formula, space group, case, functional, lattice constant a [Å], lattice constant c [Å], density [g/cm³], mean distance to the nearest neighbour [Å], shortest distance from Br to its first shell of neighbours [Å], longest distance from Br to its first shell of neighbours [Å]
Pb2SbBr, "P3m1, No. 156", -0.75% equibiaxial strain in (0001), DFT-r2SCAN, 4.505, 8.771, 6.637, 3.087, 3.122, 3.567